Computed values

Task: estimate the LAK on r2SCAN geometries result for an O atom (bonded to 3 In and 1 Ga; 3.69 Å from the defect) at interstitial H (charge +1; as a hydroxyl; nearest metals Zn at 2.3 Å, Ga at 2.4 Å, In at 2.5 Å, In at 2.8 Å and Zn at 3.0 Å) in amorphous InGaZnO4 (cooled at 3 K/ps) (remark: such values missed their lab check; a learned potential made the glass; includes a lasting rearrangement of the glass; the sign means little, as η is near 1).
Answer: electric quadrupole coupling constant C_Q of the O-17 nucleus -2.56 MHz